Simulation summary

Q: What does HSE06 on r2SCAN geometries give for an O atom (bonded to 1 In and 1 Ga; 3.37 Å from the defect) at interstitial H (charge -1; as H on metal; nearest metals Zn at 1.7 Å, Zn at 1.7 Å, Ga at 2.8 Å, Zn at 3.4 Å and Ga at 3.5 Å) in amorphous InGaZnO4 (remark: such values missed their lab check; a learned potential made the glass; usually not the lowest form at this charge; includes a lasting rearrangement of the glass)?
A: The quadrupole coupling C_Q of ¹⁷O is -5.98 MHz.

Task: estimate the PBEsol on rescaled r2SCAN geometries result for a substrate-free layer, 1.42 nm thick, parallel to the (100) plane of Mo (molybdenum) (No. 229) (d = 9 ML, current parallel to [011], T = 300 K) (remark: not checked against measurements).
Answer: ballistic conductance per width (Fermi level shifted by -0.2 eV) 16.9 G₀/nm, ballistic conductance per width (Fermi level shifted by -0.1 eV) 16.6 G₀/nm, ballistic conductance per width (Fermi level shifted by +0.1 eV) 18.7 G₀/nm and ballistic conductance per width (Fermi level shifted by +0.2 eV) 17.9 G₀/nm

Task: estimate the binary-encounter-Bethe (BEB) theory on Hartree-Fock orbitals with an ωB97M-V threshold result for gaseous SnH3Ph (name: trihydrido(phenyl)tin) (remark: not checked against measurements).
Answer: total electron-impact ionization cross section at 10 eV 0.311 Å², total electron-impact ionization cross section at 12 eV 1.11 Å², total electron-impact ionization cross section at 15 eV 3.24 Å², total electron-impact ionization cross section at 20 eV 7.10 Å², total electron-impact ionization cross section at 30 eV 12.6 Å² and total electron-impact ionization cross section at 50 eV 16.8 Å²

Task: estimate the transition-state theory on rev-vdW-DF2//r2SCAN+rVV10 result for the reaction O-H* + Mo(C6H6)2 → O-Mo(C6H6)(C6H6·H)* on monoclinic ZrO2(-111), hydroxylated (4.5 bridging OH per nm²) (surface cell area 1.33 nm², p = 10 Pa) (remark: this method missed its lab check on sticking probabilities; a lower path may exist; a structure isn't fully relaxed; from a constrained structure, not a true saddle; with estimated vibrations).
Answer: log10 of the net rate per site in s⁻¹, ignoring competing reactions (150 °C) -24.7, log10 of the net rate per site in s⁻¹, ignoring competing reactions (250 °C) -20.0, log10 of the net rate per site in s⁻¹, ignoring competing reactions (350 °C) -16.9 and log10 of the net rate per site in s⁻¹, ignoring competing reactions (450 °C) -14.8

Q: What does r2SCAN+rVV10 give for the reaction N-H* + HfCl4 → N-HfCl3* + HCl on AlN(0001) with 75% of the surface Al atoms bearing NH2 and 25% bearing NH3 (cell footprint 1.00 nm²) (remark: the polar slab has an unscreened field)?
A: The length of the new Hf-N bond in the product is 2.31 Å.

Task: estimate the scalar-relativistic LDA result for the neon–phosphorus neutral-atom pair in isolation (unrestricted formalism, lowest electronic state obtained) (remark: unlike r2SCAN's).
Answer: net number of unpaired spins (1.8 Å apart) 1

Task: estimate the HSE06 (relaxed in HSE06) + transition-state theory with r2SCAN prefactors result for missing oxygen atom in amorphous In-Ga-Zn oxide with In, Ga and Zn in the atomic ratio 5:1:3 (average over samples) (remark: a learned potential made the glass; not checked against measurements).
Answer: log10 of the defect's diffusivity in cm²/s (at 100 °C, Fermi level at the conduction band minimum, with trapping at charge 0) -20.2, log10 of the defect's diffusivity in cm²/s (at 200 °C, Fermi level at the conduction band minimum, with trapping at charge 0) -16.2, log10 of the defect's diffusivity in cm²/s (at 300 °C, Fermi level at the conduction band minimum, with trapping at charge 0) -13.6 and log10 of the defect's diffusivity in cm²/s (at 400 °C, Fermi level at the conduction band minimum, with trapping at charge 0) -11.8

Q: What does r2SCAN+rVV10 give for perovskite-type CaTiO3 in which hafnium replaces 2 of the titanium atoms in 8 formula units (P21, one SQS, σij = 0, pseudocubic frame with a ≤ b ≤ c) (remark: not checked against measurements)?
A: The lattice constant a is 3.850 Å, the lattice constant b is 3.856 Å, the lattice constant c is 3.862 Å, the volume per formula unit is 57.33 Å³, the mean bond angle at the anions that join octahedra is 151.7 degrees and the largest deviation of a cell angle from 90° is 1.2 degrees.

Q: What does harmonic transition-state theory on optB88-vdW//rev-vdW-DF2 give for CH3NCH(ads) → CH2NCH(ads) + H(ads) on Si-terminated CoSi2(111) (remark: the same calculation in rev-vdW-DF2 missed its lab check on barriers)?
A: The log10 of the forward rate constant in s⁻¹ (200 °C) is -0.5, the log10 of the forward rate constant in s⁻¹ (300 °C) is 1.7, the log10 of the forward rate constant in s⁻¹ (400 °C) is 3.3 and the log10 of the backward rate constant in s⁻¹ (300 °C, per site at unit coverages) is 8.0.

Q: What does HISS + one-dimensional multiphonon theory with HSE06 coupling give for an Ag dopant on a Ti site in rutile (titanium(IV) oxide) (net magnetization 0 μB (q = -1), 1 μB (q = -2), metastable geometry for q = -2) (remark: the spin is unsure; a lower electronic state was found; depends on the cell's size; depends on where the coupling is taken; such values missed their lab check badly, and real capture can be far faster)?
A: The direct multiphonon capture cross-section at 300 K (electron capture at charge -1) is 1e-19 cm².

Task: estimate the ωB97X-D3(BJ) result for the reactant-side complex in the vapor-phase MoOF4 + Si(NH2)(OSiH3)3 reaction producing Mo(NHSi(OSiH3)3)(OH)F4 (singlet; second reactant: a molecular model of an amino group on oxide; surface modeled: silicon oxynitride).
Answer: entropy at 298 K and 1 bar relative to the separated reactants -201.1 J/(mol K) and total Hirshfeld charge on the first reactant's atoms -0.12 e

Task: estimate the r²SCAN result for a Si dangling bond (backed by three Si, a centre of the Pb family) near the interface of SiO2 on Si(111) (0.8 Å into the Si from interface 2, Fermi level at the VBM of Si, against H2 molecules) (remark: one site in one model; not checked against measurements).
Answer: formation energy from the H-passivated site (charge +1) 1.31 eV, formation energy from the H-passivated site (charge 0) 1.15 eV and formation energy from the H-passivated site (charge -1) 1.85 eV